Calculated properties

We ran r²SCAN+rVV10 on ScZn₂Ga₂ (I4/mmm) and found that its volume is 17 Å³/atom.
We ran r²SCAN+D3(BJ) on VSe2H (R3m) and found that its volume is 15 Å³/atom.
We ran Stillinger-Weber (force field) on ordered Cd₀.₅Hg₀.₅S₀.₅Se₀.₅ (Pmn2₁) and found that its volume is 26 Å³/atom.
When Sc₄HfAl₂ (R3̄m) is calculated with PET-OMat-S (machine-learned potential), the volume is 21 Å³/atom.